DFT results

| formula | symmetry | system | theory | remark | result |
|---|---|---|---|---|---|
| the aqueous half-reaction [Sn(C6H5O7)(OH)3]²⁻ + 2 H⁺ + 2 e⁻ ⇌ [Sn(C6H4O7)(H2O)]²⁻ + 2 H2O | - | ligand, in any protonation state: citrate | ωB97M-V/SMD//B3LYP-D4 with no outer waters | this method missed its lab check; the method's mean absolute error on like measurements is 0.49 V | standard reduction potential vs SHE 0.14 V |
| AsB | F-43m | He in an interstitial site at the coherent twin boundary with (111) twin plane, a rotation twin, charge 0 | PBEsol on rescaled r2SCAN geometries (VASP) | not checked against measurements | segregation energy (on the lowest site in the fault, negative if bound) -0.378 eV |